Calculated properties

With r²SCAN shifted to the HSE06 gap, we obtain for K3BS3O12 [Ibca] a refractive index in the long-wavelength limit of 1.52, an ε_∞ of 2.30, a refractive index n (λ = 589 nm) of 1.53, a long-wavelength birefringence of 0.012, an optical birefringence at 589 nm of 0.013 and a constringence of 87.